Simulation summary

Fe$_2$Rh$_5$Si [Pbam] by Meep, on r²SCAN -> wire-grid extinction ratio at 365 nm 33.0 dB, wire-grid transmittance at 365 nm 69 %
CuPN2 [I-42d] by perturbation theory (r²SCAN) -> electronic permittivity, as AMSET was given it 6.1
NaAlPH [P63mc] by HSE06 -> calculated least direct gap 3.79 eV
Nd$_2$Mo$_4$O$_{15}$ (001) [P-1] by r2SCAN (remark: perhaps lowered by a distortion) -> surface energy 0.5 J/m2
K$_2$Zn$_3$SiAs$_4$ (010) [C222] by r2SCAN -> surface energy 0.3 J/m2
Tb$_2$PdSb$_4$ [P-4m2] by r2SCAN -> volume 26 Å³/atom
Zr3C2Bi [P63/mmc] by r²SCAN+rVV10 -> net moment 0.0 μB/atom
Sc$_4$ZrO (01-12) [R-3m] by r2SCAN -> surface energy 1.4 J/m2
PtTh3Te2 [C2/m] by r²SCAN+rVV10 -> bulk modulus 72 GPa
BiIn$_3$S$_6$ [P2$_1$/m] by r²SCAN+rVV10 -> shear modulus 22 GPa, Young's modulus 55 GPa
chalcopyrite MgSiAs$_2$, carriers: holes, per-atom: 0.05 by PBEsol -> superconducting temperature with 0.05 holes per atom 2.9 K, superconducting temperature by anisotropic theory with 0.05 holes per atom 3.2 K, electron-phonon coupling λ with 0.05 holes per atom 0.57, logarithmic mean energy of the phonons that couple with 0.05 holes per atom 15.3 meV
scheelite ZrGeO$_4$ by r2SCAN -> density 6.02 g/cm³, energy above competing phases -15 meV/atom, cohesive energy 6.29 eV/atom
Mn$_2$V$_3$O$_8$ [P31c] by r²SCAN+U -> energy of formation -2.3 eV/atom
LuNiSi2 [Cmcm] by the Boltzmann equation for a metal (r²SCAN, scaled by Ziman's formula, with PBEsol's spin-orbit correction) -> phonon-limited resistivity at 77 K by Ziman's formula in r2SCAN, with any correction for spin-orbit coupling 2.49 μΩ cm
AgAlSeS [I2$_1$2$_1$2$_1$] by HSE06 -> calculated band gap 2.7 eV
ordered Zr$_{0.5}$Ti$_{0.5}$As [P6$_3$mc] by r2SCAN -> energy of formation -1.2 eV/atom